compound, space group, system, theory, remark, result
indium gallium zinc oxide (InGaZnO4), P2/m, "tungsten atom occupying a gallium lattice site, Ga and Zn ordered in rows, charge +1, spin 1, about Cs symmetry, nucleus: O with 1 Ga at 1.92 Å, 1 W at 1.93 Å and 1 Zn at 2.04 Å, 1.93 Å from the atom with the most spin, mean of 2 alike", HSE06 hybrid DFT, -, isotropic ¹⁷O hyperfine coupling a -1.47 MHz; axial ¹⁷O hyperfine coupling b (A∥ = a + 2b) -5.73 MHz; quadrupole coupling eQVzz/h of ¹⁷O 5.48 MHz; field-gradient asymmetry η 0.32; net spin on the atom (in its Voronoi cell) 0.087 electrons; net p spin on the atom (in its PAW sphere) 0.031 electrons
B4 zinc monoxide, -, "lithium atom occupying a zinc lattice site next to a sulfur atom occupying an oxygen lattice site, charge 0, spin 1/2, about Cs symmetry, nucleus: O with 4 Zn at 1.95 to 1.99 Å, 3.34 Å from the atom with the most spin, mean of 2 alike", HSE06 hybrid DFT, this charge is never the stable one, isotropic ¹⁷O hyperfine coupling a -6.11 MHz; axial ¹⁷O hyperfine coupling b (A∥ = a + 2b) -6.54 MHz; quadrupole coupling eQVzz/h of ¹⁷O -0.68 MHz; field-gradient asymmetry η 0.35; net spin on the atom (in its Voronoi cell) 0.037 electrons; net s spin on the atom (in its PAW sphere) 0.001 electrons